First-principles data

Formula	Symmetry	Case	Theory	Remark	Result
VNi$_{2}$Si$_{3}$	I-42d, No. 122	-	PBEsol+DMFT	-	largest lasting moment of a d shell in the paramagnet 0.756 μB; largest instantaneous moment of a d shell 2.038 μB; mass enhancement of the quasiparticles 1.500
MnFeB$_{8}$	P2/m, No. 10	-	HSE	-	formation energy 0.01 eV/atom
NaAgTa$_{2}$N$_{4}$	P1, No. 1	4 GPa	GGA-PBEsol	-	hole mass (harmonic mean over directions) 1.228 m_e
TaAg3Al2	P63/mmc	-	GGA-PBEsol	-	elastic constant C33 197.2 GPa; elastic constant C44 27.93 GPa; Poisson's ratio (Hill average) 0.354; longitudinal speed of sound in a polycrystal 4.431 km/s; transverse speed of sound in a polycrystal 2.107 km/s; elastic Debye temperature 277.5 K
Ru4Cu5Al3	P3m1	-	r²SCAN	-	formation energy -0.14 eV/atom
Ti5Ge	Cmmm	-	MACE-MPA-0 (machine-learned potential)	doubtful: it relaxed to a cell whose proportions differ from the given one's by over 8%	volume 16.3 Å³/atom
Ge2SnS2Te	I4/mmm	-	GGA-PBEsol	-	formation energy -0.13 eV/atom
MgZn$_{2}$Cl$_{6}$	C2/m, No. 12	-	rVV10	-	volume 21.9 Å³/atom